First-principles data

Calculations on 3C-Ag with BLYP (remark: doubtful) yield a D(E) averaged from about 0.4 eV below to about 0.4 eV above EF of 0.299 states/eV per atom. Calculations on monoclinic TaMoSe₄ (Cm, monoclinic) with LDA yield a mean atomic volume of 20.0 Å³ per atom. With vdW-DF-C09, we obtain for trigonal IrCo₃Ni₂ (P-3m1, trigonal) a D(E) averaged from about 0.2 eV below to about 0.2 eV above EF of 1.356 states/eV per atom, a spin polarization around the Fermi energy of -43.59 % and a maximum local spin moment of 1.633 Bohr magnetons. Calculations on a (10-10)-oriented surface of trigonal AuCu₃Sn₄ (P-3m1, trigonal) (7.4 Å film) with PBE+D3(BJ) yield a D(E) averaged from about 0.2 eV below to about 0.2 eV above EF of 0.546 states/eV per atom. With LDA, we obtain for the (110) surface of InGa (Pm-3m) (12.5 Å film) (remark: doubtful: it includes the strain energy of another functional's geometry) a specific surface energy of 0.56 J/m2. Calculations on a (1 1 0)-oriented surface of orthorhombic Co₃Fe₂Ni (Pmm2, orthorhombic) (8.1 Å film) with PBEsol yield a theoretical band gap of 0.00 eV. Calculations on orthorhombic Ni₂GeNb (Pmmn, orthorhombic) with PBEsol yield a D(E) averaged from about 0.2 eV below to about 0.2 eV above EF of 0.927 states/eV per atom. Experimentally, SrF2 (Fm-3m) has an ionisation energy of 10.96 eV (printed as work function, Fermi energy plus half the gap). With LDA, we obtain for a (1 1 0)-oriented surface of cubic SrF₂ (8.0 Å film) a VBM depth below vacuum of 6.89 eV.